Simulation summary

PBE0-D3(BJ) predicts that the gas-phase reaction Ti(GeH3)(NMe2)3 → Ti(NMe2)3 + GeH3 has a Ti-Ge distance to the leaving ligand in the reactant of 2.624 Å, a total Wiberg-Mayer bond order to the leaving ligand of 0.75, a relaxed force constant of the bond that breaks of 103 N/m, a Bader charge on the leaving ligand in the reactant of -0.51 e and an electronic dissociation energy to unrelaxed fragments of 275 kJ/mol.